Calculated properties

crystal  symmetry  system  theory  remark  result
NH3 adsorbed on Ir(111) precovered with 7.8 CO per nm²  -  1.03 nm² cell  r2SCAN+rVV10//rev-vdW-DF2  the same calculation in rev-vdW-DF2 missed its lab check on clean surfaces  adsorption energy (negative if bound) -1.13 eV; change in adsorption energy from the clean surface (positive if weaker) 0.35 eV
the reactant complex of the gas-phase ligand exchange Ta(CH3)3Cl2 + SiCl(CH3)3 → Ta(CH3)2Cl3 + Si(CH3)4  -  singlet  ωB97X-D3(BJ)  -  Si-C distance (bond that the reaction forms) 4.41 Å; Si-C Mayer bond order (bond that the reaction forms) 0.00
a-GaZnO (Ga:Zn = 1:5)  -  Zn atom (bonded to 4 O; 2.86 Å from the defect) at interstitial H (charge +1; as a hydroxyl; nearest metals Zn at 2.4 Å, Zn at 2.5 Å, Zn at 2.6 Å, Zn at 2.8 Å and Zn at 2.8 Å)  DFT (r2SCAN)  such values missed their lab check; a learned potential made the glass  quadrupole coupling C_Q of ⁶⁷Zn 8.3 MHz; field-gradient asymmetry η 0.49
gallium arsenide  -  B_{i} defect, charge -1, no free-carrier scattering, 1e20 defects/cm³, 300 K, relaxation-time approximation  r2SCAN + T-matrix and Boltzmann transport  this method missed its lab check on dopants that give free carriers; the defect's scattering is probably a little low  phonon frequency (below which 50% of the heat is carried) 1.1 THz; phonon mean free path (below which 50% of the heat is carried) 180 nm
NbN  P-6m2  Ir on N's site  PBEsol on r2SCAN geometries  not checked against measurements  solution energy (against bulk Ir and N2) 9.72 eV
cubic InAl3As4  P-43m  K_{Al} defect, an ordered alloy  DD-RSH-CAM  -  zero phonon line (electron capture at charge -1) 1.12 eV; relaxation energy (electron capture at charge -1) 0.21 eV; mean phonon energy (electron capture at charge -1) 32 meV; lower bound on the Huang Rhys factor (electron capture at charge -1) 6.7; classical barrier to nonradiative capture (electron capture at charge -1) 0.97 eV; emission peak if radiative (electron capture at charge -1) 0.91 eV
reaction of the OH⁻ anion with Sn(OH)3–OSn(OH)3 (model compound for SnO2) that cleaves the Sn–O linkage in water  -  6 further explicit waters, etchant at 1 mol/L, hydrolysis  ωB97M-V/C-PCM//B3LYP-D4  this method missed its lab check; the change with temperature is unreliable; the metal has fewer neighbors than in many solids, so may react far more easily than its film; the metal may hold too few waters; ωB97M-V's barriers on metals are below measured ones; forms with a further bridge, which can be much lower, were left out  log10 of the Eyring rate per bond in s⁻¹ (80 °C, 1 mol/L of etchant) 7.4
Al substituting for Co at the coincidence interface of Si-terminated CoSi2(111) with N-terminated wurtzite AlN(000-1)  -  substituting on the most compressed Co site, one solute atom per 1.10 nm², matched at 9:13 surface cells, rotated by 13.9°, AlN strained by 0.7% and 0.7%  DFT (r2SCAN)  not checked against measurements; an idealized interface, with no sites tried inside the AlN  segregation energy from a substitutional site in bulk CoSi2 (negative if bound) 0.72 eV
MnCl2(10-14) surface  -  top Mn atom (originally bonded to 5 Cl) carrying 1 PF3, 1.58 nm² cell  r2SCAN+rVV10  -  Bader charge of the Mn atom 1.40 e; total Bader charge of the ligands 0.03 e; outward displacement of the Mn atom 0.11 Å; length of the Mn atom's shortest bond to the surface 2.44 Å; number of the Mn atom's remaining bonds to the surface 5
the aqueous cleavage of the Si-Si bond of Si(OH)2-Si on an edge of a ten-atom cage cut from silicon and capped with H, as on a (100) face (a cluster model of silicon) by HF2⁻ with NH4⁺  -  3 further explicit waters, etchant at 1 mol/L, its parts already together, associative path  ωB97M-V/C-PCM//B3LYP-D4  this method missed its lab check  Gibbs energy of the product complex relative to the separated reactants (25 °C) -78.7 kJ/mol
a-InGaZnO (In:Ga:Zn = 2:1:3)  -  O atom (bonded to 2 In and 2 Zn; 3.00 Å from the defect) at an O vacancy holding one H (charge -1; as H on metal; the missing O was bonded to 1 In, 1 Ga and 1 Zn; nearest metals Zn at 1.7 Å, Ga at 1.7 Å, In at 2.3 Å, In at 2.8 Å and Zn at 3.2 Å)  DFT (r2SCAN)  not checked against measurements; a learned potential made the glass; it may ionize in a larger cell; metals trap two of the electrons, and in HSE06 such forms are almost never as stable as charge +1; without the cell's charged background, about 0.2 eV higher per unit of positive charge; with the core hole its sign may differ  initial-state O 1s binding-energy shift (relative to its element's mean in the defect-free film) -0.24 eV; initial-state O 1s binding-energy shift (relative to the same atom without the defect) -0.20 eV
the gas-phase protolysis WOCl2I2 + HI → WOClI3 + HCl  -  -  transition-state theory with Eckart tunneling on r2SCAN-D4//ωB97X-D3(BJ)  the same calculation in ωB97M-V missed its lab check on rates  log10 of the rate constant in cm³ molecule⁻¹ s⁻¹ (100 °C, high-pressure limit) -20.1; log10 of the rate constant in cm³ molecule⁻¹ s⁻¹ (200 °C, high-pressure limit) -18.7; log10 of the rate constant in cm³ molecule⁻¹ s⁻¹ (300 °C, high-pressure limit) -17.8; log10 of the rate constant in cm³ molecule⁻¹ s⁻¹ (400 °C, high-pressure limit) -17.1
gas-phase electron-impact dissociative ionization Ru(CO)3(OH2) + e⁻ → CO⁺ + Ru(CO)2(OH2) + 2e⁻  -  -  CCSD(T)//ωB97X-D3(BJ)  not checked against measurements; some of this molecule's thresholds have a large triples correction  thermochemical threshold energy at 0 K 15.47 eV
pristine (001) facet of m-HfO2  -  surface O atom (bonded to Hf, and to Al of the adsorbate; 0.7 Å above the adsorbate-free surface's top heavy atom) beside reacted AlCl3 (split into AlCl2 (on Hf and O) and Cl (on Hf)), coverage 0.95 per nm²  r2SCAN ΔSCF on r2SCAN+rVV10 geometries  its lab check passed, but had no case like this; the surface is metastable, as it has a lower form; other products may be lower  core-level O 1s binding energy (from the vacuum level of the adsorbate-free surface, calibrated to one measured line) 535.38 eV; core-level O 1s binding-energy shift (relative to the substrate's own line) -0.66 eV; initial-state part of the O 1s shift (relative to the substrate's own line) -1.19 eV; final-state (screening) part of the O 1s shift (relative to the substrate's own line) 0.53 eV
diamond (carbon)  -  N_{i} defect, net spin 0 μB at charge +1 and 1 μB at charge 0  DD-r2SCAN  -  transition level above valence band (+1/0) 0.73 eV; transition level below conduction band (+1/0) 4.86 eV
initially bare Si0.5Ge0.5(100)-p(2×2) with buckled dimers after adsorption of 13.1 Br per nm²  -  removal of one surface atom as SiBr4(g), 1.23 nm² cell  HSE06//r2SCAN+rVV10  not checked against measurements; a rebuilt layer, which a real surface needn't reach; an upper bound; one random arrangement of the alloy  removal energy (at the easiest site found, with any ligands taken from the surface) -0.50 eV
cubic hafnium carbide  Fm-3m  Cr interstitial migration  RPBE on r2SCAN geometries  not checked against measurements  migration barrier (in all three dimensions) 1.36 eV; solution energy at the highest saddle (against bulk Cr) 8.05 eV
cubic Y2O3  Ia-3  Ge on Y's site next to N on O's site, charge -1, spin 1/2, on the Y site with 6 O at a mean 2.28 Å, about C1 symmetry, nucleus: N with 1 Ge at 1.82 Å and 3 Y at 2.30 to 2.41 Å, part of the defect, 1.82 Å from the atom with the most spin  hybrid DFT (HSE06)  this charge is never the stable one  net p spin on the atom (in its PAW sphere) 0.108 electrons
loss of one H atom from adsorbed H2O to the Ru(0001) surface, leaving OH* and H*, at a CH2CHCH2 precoverage of 2.9 per nm²  -  1.02 nm² cell  RPBE//rev-vdW-DF2  -  reverse activation barrier from the separately adsorbed products 0.99 eV
initially bare amorphous InGaZnO4, after adsorbing 7.7 HCl per nm²  -  removal of one surface atom as H2O(g), 1.16 nm² cell  rev-vdW-DF2//r2SCAN+rVV10  not checked against measurements; a rebuilt layer, which a real surface needn't reach; an upper bound; one patch of a glass that a learned potential made  removal energy (at the easiest site found, with any ligands taken from the surface) 1.28 eV
a-GaZnO (Ga:Zn = 1:2)  -  O atom (neighbours Zn at 1.93 Å (which has 3 O), Zn at 1.95 Å (4 O), Zn at 1.98 Å (5 O), Zn at 2.01 Å (4 O); 2.67 Å from the defect) at an O vacancy holding one H (charge -1; as H on metal; the missing O was bonded to 1 Ga and 3 Zn; nearest metals Zn at 1.8 Å, Zn at 1.9 Å, Ga at 2.3 Å, Zn at 2.4 Å and Zn at 3.3 Å)  DFT (r2SCAN)  not checked against measurements; a learned potential made the glass; metals trap two of the electrons, and in HSE06 such forms are almost never as stable as charge +1; includes a lasting rearrangement of the glass; without the cell's charged background, about 0.2 eV higher per unit of positive charge; with the core hole its sign may differ  initial-state O 1s binding-energy shift (relative to its element's mean in the defect-free film) -0.36 eV; initial-state O 1s binding-energy shift (relative to the same atom without the defect) 0.34 eV
rhombohedral LaAlO3  R-3c  Mg on Al's site next to a vacancy of Al, charge -2  DFT (r2SCAN)  such values missed their lab check, which had only other elements  initial-state La 3d binding-energy shift from the perfect crystal (one atom 2.6 Å from the defect's centre) -0.18 eV; initial-state La 3d binding-energy shift from the perfect crystal (one atom 2.8 Å from the defect's centre) -0.66 eV; initial-state La 3d binding-energy shift from the perfect crystal (one atom 4.4 Å from the defect's centre) -0.24 eV; initial-state La 3d binding-energy shift from the perfect crystal (mean over 2 atoms 4.5 Å from the defect's centre) -0.12 eV
α-cristobalite SiO2(101) with 4.9 Q³ silanols/nm²  -  W atom (in Cl3HSW; bonded to 3 Cl and S, and to O of the surface) of the adsorbed product of the step O-WCl4* + H2S → O-WCl3(SH)* + HCl (earlier: WCl5 binds at O-H and loses Cl as HCl), coverage 0.61 per nm²  PBEsol ΔSCF on r2SCAN+rVV10 geometries  its lab check passed, but had no case like this; its calibration, in a metal, may not carry over; the product may have lower forms; about the mean of a spin-split line; less sure for a transition metal in a compound  core-level W 4f7/2 binding energy (from the vacuum level of the adsorbate-free surface, calibrated to one measured line) 40.69 eV
a-InGaO (In:Ga = 1:5)  -  O atom (bonded to 1 In and 2 Ga; 3.93 Å from the defect) at an O vacancy holding two H (charge 0; as two H on metals; the missing O was bonded to 1 In and 2 Ga; nearest metals Ga at 1.6 Å, Ga at 2.1 Å, In at 2.4 Å, Ga at 3.2 Å and Ga at 3.6 Å)  HSE06 on r2SCAN geometries  such values missed their lab check; a learned potential made the glass  quadrupole coupling C_Q of ¹⁷O 5.38 MHz
Cl-exchanged Ge(100)-(2×1):H (one H per dimer atom) with 4.7 H per nm² converted to Cl  -  removal of one surface atom as GeCl4(g), 1.28 nm² cell  r2SCAN+rVV10  not checked against measurements; an upper bound  removal energy (at the easiest site found, with any ligands taken from the surface) 4.81 eV
zinc oxide  -  Rh_{Zn} defect, charge +2, spin 1/2, about Cs symmetry  r2SCAN on HSE06 geometries  -  net spin on all the O atoms 0.37 electrons; net spin on all the Rh atoms 0.60 electrons; net spin on all the Zn atoms 0.04 electrons
α-tellurium dioxide  P41212  Pt_{Te} defect  DD-RSH-CAM  spin-orbit coupling matters here, and is left out; less sure for a partly filled d or f shell; the host's gap may be too wide  transition level above valence band (0/-1) 1.29 eV; transition level below conduction band (0/-1) 3.68 eV; transition level above valence band (-1/-2) 1.97 eV; transition level below conduction band (-1/-2) 3.00 eV
unsaturated three-coordinated C with three C back-bonds close to the interface of SiO2 on diamond(111)  -  0.7 Å into the diamond from interface 1, total charge 0, reaction: C• + H2O → C-OH + H  r2SCAN+rVV10  one path at one site in one model; an end point may not be fully relaxed; not checked against measurements  forward barrier 3.17 eV; reverse barrier 0.64 eV; reaction energy (final less initial state) 2.53 eV
Cu  Fm-3m  adsorbed atomic I on the (111) surface, unreconstructed, with the A step (close-packed, with a square microfacet), on the vicinal (557) surface with terraces 12.4 Å wide, one I per 7.6 Å of step, with I at the step, bonded to 1 Cu of the step's foot, 1 Cu of the step's edge and 2 Cu of the terrace  DFT-PBEsol  not checked against measurements; on a coarse k-mesh; may be a saddle  energy above its best site at the step 0.23 eV
product complex of the gas-phase reaction MoH2Cp2 + Si(NH2)4 → MoH2(NH2)Cp + Si(NH2)3(cyclo[CHCHCHCHCH])  -  singlet; second reactant: a molecular model of an amino group; surface modeled: silicon nitride  ωB97X-D3(BJ)  -  entropy at 298 K and 1 bar relative to the separated reactants -153.7 J/(mol K); Mo-N distance (additional bond between the two reactants) 2.33 Å; Mo-N Mayer bond order (additional bond between the two reactants) 0.33; total Hirshfeld charge on the first reactant's atoms -0.08 e
AlCl2 adsorbed on the Al-terminated NiAl(100) surface  -  -  r2SCAN+rVV10//rev-vdW-DF2  the same calculation in rev-vdW-DF2 missed its lab check  formation energy (against Al(s), HCl(g) and H2(g)) -3.84 eV
aluminum nitride  -  Ru_{Al} defect, charge -2, spin 3/2, about C3v symmetry, nucleus: Al with 4 N at 1.87 to 1.91 Å, 5.26 Å from the atom with the most spin, mean of 6 alike  hybrid DFT (HSE06)  -  quadrupole coupling eQVzz/h of ²⁷Al 2.24 MHz; field-gradient asymmetry η 0.69; net spin on the atom (in its Voronoi cell) 0.002 electrons; net s spin on the atom (in its PAW sphere) 0.001 electrons; net p spin on the atom (in its PAW sphere) 0.001 electrons